Task: estimate the r²SCAN+rVV10 result for an unsupported 4-cation-layer Hf₀.₅Zr₀.₅O₂ (001) slab cleaved from the tetragonal P42/nmc phase (indexed on a 3.6 × 3.6 × 5.2 Å cell, Hf and Zr in alternate planes, bare) (remark: not checked against measurements; it may have no barrier to the lower form; only metastable).
Answer: surface stress along the cell's 5.06 Å edge (positive if tensile) 1.99 N/m, surface stress perpendicular to the cell's 5.06 Å edge (positive if tensile) 2.05 N/m and magnitude of the shear surface stress along the cell's 5.06 Å edge 6.01 N/m

Task: estimate the r²SCAN+rVV10 result for an unsupported (001) nanosheet comprising 6 cationic layers of orthorhombic Pca21-ZrO₂ (polar axis c, with 1 × (OH⁻ added on the positive face and H⁺ added on the negative face) per 27 Å² cell) (remark: not checked against measurements).
Answer: surface stress along the cell's 5.06 Å edge (positive if tensile) 1.96 N/m, surface stress perpendicular to the cell's 5.06 Å edge (positive if tensile) -0.38 N/m and magnitude of the shear surface stress along the cell's 5.06 Å edge 2.36 N/m